formula	case	functional	remark	enthalpy change of the reaction at 298 K [eV]
the reaction Ir(hfac)(CO)2(g) + 1/2 SiH(CH3)3(g) → Ir(s) + 1/2 Si(CH3)3(OC(CF3)(CHC(CF3)(O)))(g) + 1/2 Hhfac(g) + 2 CO(g)	Hhfac: hexafluoroacetylacetone (enol), hfac: hexafluoroacetylacetonate	CCSD(T) with measured sublimation enthalpies	-	0.43
the reaction Ru(acac)2(CO)2(g) + 3 [AlH(CH3)2]2(g) → RuAl6(s) + 2 CH3CCC(CH3)O(g) + 2 CO(g) + H2(g) + 10 CH3(g) + 2 CH4(g) + 2 H2O(g)	acac: acetylacetonate	ωB97M-V with measured sublimation enthalpies and rev-vdW-DF2's formation energy of the solid	this method missed its lab check	20.81
reaction WOF4(g) + 2 NH3(g) → W(s) + N2(g) + H2O(g) + 4 HF(g)	-	ωB97M-V with measured sublimation enthalpies	this method missed its lab check	2.38
reaction Al(C2H5)3(g) + 1/4 [CuCl]4(g) → Cu(s) + Al(C2H5)2Cl(g) + 1/2 C2H4(g) + 1/2 C2H6(g)	-	CCSD(T) with measured sublimation enthalpies	-	-0.97